Simulation summary

Crystal  Symmetry  Method  Modulus of elasticity in shear [GPa]  Tensile modulus [GPa]
Si3Te2S  P-3m1  r2SCAN+rVV10  44  107